DFT results

At the DFT (r2SCAN) level, B on Ga's site next to interstitial Be in wurtzite GaN [P63mc] shows a complex binding energy (B_Ga^0 + Be_i^2+ ⇌ (B_Ga–Be_i)^2+, isolated defects minus complex) of 0.98 eV.
At the DFT (r2SCAN) level, the (0 0 1) surface plane of Na2Pd(NO3)4 [No. 14] (top layer a half layer of O, then O, N, O, a half layer of O and Na) shows an energy of occupied surface states above the valence band maximum of 0.27 eV and an average surface stress (f_xx + f_yy)/2 (positive in tension) of 0.0 N/m.
At the hybrid DFT (HSE06) level, a missing Se atom in HgCd2SeS2 [No. 36] (remark: further charges may be stable) shows a transition level (0/2+) above E_v of 1.01 eV and a transition level (0/2+) below E_c of 0.38 eV.
At the r2SCAN with HSE06 band edges level, a missing In atom in Ag2ScInO4 [No. 164] (remark: further charges may be stable) shows a number of unpaired electrons in the -2 charge state of 1 and a number of unpaired electrons in the -3 charge state of 0.00.
At the DFT (r2SCAN) level, the (1 1 0) surface plane of Tl2AlF5 [No. 63] (top layer a half layer of Tl, then 2 F, from the bulk band edges) shows an E_vac − E_CBM of 2.11 eV.
At the PBE0 level, C on N's site next to interstitial H in wurtzite AlN [P63mc] shows a donor level (0/+) above E_v of 0.86 eV and a transition level (2-/0) above E_v of 4.87 eV.
At the DFT (r2SCAN) level, the (1 0 1) surface plane of SrMnSbF [No. 129] (top layer Sr, then MnF, from the bulk band edges) shows an ionization potential (IP) of 2.85 eV.
According to r2SCAN+U, the (0 0 1) surface plane of KNiGa2(PO4)3·2H2O [No. 15] (top layer O, then a half layer of H and OH, from the bulk band edges) has an ionization potential (IP) of 7.97 eV.
At the DFT (r2SCAN) level, the (2 0 -1) surface plane of Zr2O(AsO4)2 [No. 12] (top layer O, then O and As, from the bulk band edges) shows an E_vac − E_CBM of 3.23 eV.
According to DFT (r2SCAN), the (1 1 0) surface plane of Sc2S [No. 129] (top layer Sc2S, then Sc2S) has an outward displacement of the outermost S atoms relative to the slab centre of 0.19 Å.
According to DFT (r2SCAN), a dilute As dopant in Ti5Si3 [No. 193] (remark: it replaces Si) has an E_sol at the solubility limit of -0.04 eV and a ΔV on adding the solute of 0.7 Å³ per solute atom.
According to DFT (r2SCAN), the (10-10) surface plane of NiAs-type CrSb (top layer Sb, then 2 Cr) has a m_loc of the uppermost Cr sites of 3.39 Bohr magnetons.